crystal	case	method	remark	¹⁷⁷Hf principal hyperfine coupling constant (smallest in magnitude) [MHz]	¹⁷⁷Hf HFC principal value A_ii (second largest in magnitude) [MHz]	¹⁷⁷Hf A-tensor eigenvalue of largest magnitude [MHz]
baddeleyite-type hafnium dioxide	molybdenum replacing hafnium, charge 0, spin 1, about C1 symmetry, nucleus: Hf with 7 O at 2.04 to 2.25 Å, 3.41 Å from the atom with the most spin	HSE06	hardly checked against measurements for such a metal; the isotropic part lacks core polarization	7.20	7.62	8.39